First-principles data

Calculations on Nb2NiRu in No. 123 with r2SCAN+rVV10 yield a V/N of 14.8 Å³ per atom.
Calculations on TiMoAlN in P-6m2 with DFT-r2SCAN yield a theoretical E_gap of 0.00 eV.
Calculations on MgY2SiO6 in I4/m with DFT-HSE06 (remark: doubtful: it includes the strain energy of another functional's geometry) yield a ΔHf of -3.30 eV atom⁻¹.
Calculations on BaCaAs2 in P-6m2 with DFT-r2SCAN yield a V/N of 31.6 Å³ per atom.
With DFT-PBEsol, we obtain for BaGa4O10Pb3 in No. 1 a polycrystalline shear modulus in the Voigt-Reuss-Hill approximation of 28.89 GPa, a modulus of elasticity (Hill average) of 75.10 GPa, a Poisson's ratio (Voigt–Reuss–Hill average) of 0.300, a longitudinal sound velocity vl (polycrystalline) of 3.736 km/s and a polycrystalline shear wave velocity of 1.998 km/s.
Calculations on Ba4SSe3 in R-3m with DFT-PBEsol (remark: without LO-TO splitting) yield a highest Γ-point phonon frequency of 210 1/cm.
Calculations on AlCuYZn in No. 160 with PET-MAD-S 1.6 (machine-learned potential) yield a V/N of 18.4 Å³ per atom.
Calculations on ordered In0.25Ga0.75N in No. 160 (applied [1-100]–[11-20] shear of +2.25%) with SevenNet-0 (machine-learned potential) (remark: without LO-TO splitting) yield a highest Γ-point phonon frequency of 653 1/cm.
With DFT-PBEsol, we obtain for CuIn2PSe2 in No. 119 an elastic constant C44 of 34.48 GPa, a Poisson's ratio (Voigt–Reuss–Hill average) of 0.325, a longitudinal sound velocity vl (polycrystalline) of 4.243 km/s, a polycrystalline shear wave velocity of 2.159 km/s and a Debye temperature from elastic constants of 247.9 K.
Calculations on LaRuSi in No. 129 with MN12-SX yield a theoretical E_gap of 0.00 eV.
With DFT-PBEsol, we obtain for MgMn3Se3Te in No. 156 (remark: not the ground state) a magnetization M of 1.85 μB/atom.
With DFT-PBEsol, we obtain for CGeSi in No. 156 (uniaxial [0001] strain of -1%) (remark: without LO-TO splitting) a highest Γ-point phonon frequency of 730 1/cm.